First-principles data

compound & case & method & ⁶⁹Ga quadrupolar coupling constant C_Q [MHz] & electric field gradient asymmetry parameter & spin density integrated over the atom's Voronoi cell [electrons] & s contribution to the site's PAW-sphere spin magnetisation [electrons] & p-orbital spin population in the atom's PAW sphere [electrons] \\
\hline
wurtzite gallium mononitride & manganese replacing gallium adjacent to the lithium interstitial (Mn_Ga–Liᵢ), charge +1, spin 2, about C1 symmetry, nucleus: Ga with 4 N at 1.93 to 1.99 Å, 3.06 Å from the atom with the most spin & HSE06 & 13.6 & 0.27 & 0.007 & 0.003 & 0.004 \\